{"formula": "a Si dangling bond (backed by two Ge and one O) near the interface of HfO2/SiO2 on Si0.75Ge0.25(001) strained to Si", "case": "0.4 Å into the Si0.75Ge0.25 from interface 4, the lower (001) face of Si0.75Ge0.25 against SiO2, total charge 0, reaction: among the atoms of Si• + H2S, a step that breaks Hf-S and forms Si-S and Hf-H", "xc": "r²SCAN+rVV10", "remark": "one path at one site in one model; a more direct path may be much lower; not checked against measurements", "apparent activation energy relative to the separated neutral dangling bond and gas-phase H2S [eV]": -0.34}
{"formula": "monoclinic HfO2", "sg": "P21/c", "case": "Ba on Hf's site, net spin 0 μB at charge 0 and 1 μB at charge -1", "xc": "DFT (r2SCAN)", "remark": "one charge is never the lowest (negative U); from an extrapolated curve; such barriers missed their lab check, and real ones can be far lower", "classical electron capture barrier at charge 0 from the configuration coordinate diagram [eV]": 0.00, "nonradiative electron capture barrier in the Marcus approximation, charge state 0 before capture [eV]": 0.10}
{"formula": "gaseous AuMe2(PMe3)", "case": "name: dimethyl(trimethylphosphine)gold", "xc": "ωB97X-D3(BJ)", "q_Hirshfeld(Au) [e]": 0.18, "least positive methyl ligand charge (Hirshfeld) [e]": -0.26, "most positive methyl ligand charge (Hirshfeld) [e]": -0.16, "Hirshfeld charge on the trimethylphosphine ligand [e]": 0.24, "Hirshfeld spin population ρ_spin(Au)": 0.41, "min. Hirshfeld spin pop., single CH3 ligand": 0.08}
{"formula": "gaseous SnH2(NMe2)2⁺", "case": "doublet, cation of: bis(dimethylamido)dihydridotin", "xc": "ωB97X-D3(BJ)", "N–Sn–N angle [degrees]": 101}